Computed values

## BrHOPb (space group Pnma), (100) face, 3.6-Å-thick slab
PBEsol results
calculated band gap: 2.6 eV

## Cd3F2Br3Cl (space group Fmm2)
HSE06@PBE results
calculated band gap: 3.2 eV